Within r²SCAN + transition-state theory with a kT/h prefactor, a near-interface C dangling bond (top-layer C_Si, three C–C back bonds) in model 4 of polar-face 4H-SiC/SiO2 (0.9 Å into the 4H-SiC from interface 1, the Si face, (0001), of 4H-SiC against SiO2, total charge -1, reaction: C-H + H in a bond of the channel → bare C + H2) (remark: one path at one site in one model; the bonds that change differ from those named; the same calculation in HSE06 missed its lab check) is found to have a base-10 logarithm of the zero-point-corrected forward rate in s⁻¹ at 125 °C of -5.3, a base-10 logarithm of the zero-point-corrected forward rate in s⁻¹ at 400 °C of 2.4, a common logarithm of the zero-point-corrected back-reaction rate in s⁻¹ at 125 °C of 6.9 and a common logarithm of the zero-point-corrected back-reaction rate in s⁻¹ at 400 °C of 9.6.
Within r²SCAN + transition-state theory with a kT/h prefactor, a regular Si-Si bond site near the interface in model 3 of the SiO2/Si(001) stack (1.6 Å into the Si from interface 1, total charge +1, reaction: Si-H-Si → Si-Si + H on a nearby anion) (remark: one path at one site in one model; not checked against measurements) is found to have a base-10 logarithm of the zero-point-corrected forward rate in s⁻¹ at 125 °C of -4.0 and a base-10 logarithm of the zero-point-corrected forward rate in s⁻¹ at 400 °C of 3.1.
Within HSE06 + transition-state theory with a kT/h prefactor, near-interfacial V_O in model 2 of an amorphous SiO2/InGaZnO4 bilayer, both layers amorphous (2.3 Å into the amorphous InGaZnO4 from interface 1, total charge +2, reaction: H in the O vacancy + H on a nearby anion → the vacancy + H2) (remark: one path at one site in one model; an end point may not be fully relaxed; may include a change elsewhere in the stack; the path dips below its start; the reactants have a lower arrangement; no saddle lies above both ends; not checked against measurements) is found to have a base-10 logarithm of the zero-point-corrected forward rate in s⁻¹ at 125 °C of -0.1 and a base-10 logarithm of the zero-point-corrected forward rate in s⁻¹ at 400 °C of 5.4.
Within r²SCAN+rVV10 + transition-state theory with a kT/h prefactor, an O vacancy near the interface of amorphous ZrO2 on amorphous SiO2 (5.4 Å into the amorphous SiO2 from interface 1, total charge 0, reaction: Si-Si + H2 → Si-H + H-Si) (remark: one path at one site in one model; may include a change elsewhere in the stack; not checked against measurements) is found to have a base-10 logarithm of the zero-point-corrected forward rate in s⁻¹ at 125 °C of -16.9, a base-10 logarithm of the zero-point-corrected forward rate in s⁻¹ at 400 °C of -4.5, a common logarithm of the zero-point-corrected back-reaction rate in s⁻¹ at 125 °C of -14.4 and a common logarithm of the zero-point-corrected back-reaction rate in s⁻¹ at 400 °C of -3.0.
Within HSE06 + transition-state theory with a kT/h prefactor, a germanium dangling bond back-bonded to three oxygen atoms near the interface of GeO2 with Ge(001) (3.7 Å into the amorphous GeO2 from interface 2, total charge +1, reaction: Ge-H + H on an anion → bare Ge + H2) (remark: one path at one site in one model; not checked against measurements) is found to have a base-10 logarithm of the zero-point-corrected forward rate in s⁻¹ at 125 °C of -4.2 and a base-10 logarithm of the zero-point-corrected forward rate in s⁻¹ at 400 °C of 3.0.
Within HISS + transition-state theory with a kT/h prefactor, regular network O atom close to the interface of amorphous Al2O3 on amorphous InGaZn4O7 (2.6 Å into the amorphous InGaZn4O7 from interface 2, total charge +1, reaction: O-H → H on another O, sought towards the channel's middle) (remark: one path at one site in one model; not checked against measurements) is found to have a base-10 logarithm of the zero-point-corrected forward rate in s⁻¹ at 125 °C of 1.4, a base-10 logarithm of the zero-point-corrected forward rate in s⁻¹ at 400 °C of 6.3, a common logarithm of the zero-point-corrected back-reaction rate in s⁻¹ at 125 °C of 0.6 and a common logarithm of the zero-point-corrected back-reaction rate in s⁻¹ at 400 °C of 5.9.
Within RPBE + transition-state theory with a kT/h prefactor, an Al dangling bond (backed by three N) near the interface of Si3N4 on the polar faces of Al0.25Ga0.75N (0.7 Å into the Al0.25Ga0.75N from interface 1, the metal face, (0001), of Al0.25Ga0.75N against Si3N4, total charge 0, reaction: Al-H + H′2 → Al-H′ + HH′) (remark: one path at one site in one model; more than one step, with one saddle converged; not checked against measurements) is found to have a base-10 logarithm of the zero-point-corrected forward rate in s⁻¹ at 125 °C of 1.5, a base-10 logarithm of the zero-point-corrected forward rate in s⁻¹ at 400 °C of 6.4, a common logarithm of the zero-point-corrected back-reaction rate in s⁻¹ at 125 °C of 1.5 and a common logarithm of the zero-point-corrected back-reaction rate in s⁻¹ at 400 °C of 6.4.
Within HSE06 + transition-state theory with a kT/h prefactor, a vacant O site near the boundary between HfO2/SiO2 and a Si0.75Ge0.25(001) layer constrained to the in-plane Si lattice constant (1.2 Å into the amorphous SiO2 from interface 1, the upper (001) face of Si0.75Ge0.25 against SiO2, total charge +1, reaction: among the atoms of Si-H-Si, a step that breaks Si-H and forms O-H) (remark: one path at one site in one model; a more direct path may be much lower; not checked against measurements) is found to have a base-10 logarithm of the zero-point-corrected forward rate in s⁻¹ at 125 °C of -21.3 and a base-10 logarithm of the zero-point-corrected forward rate in s⁻¹ at 400 °C of -7.1.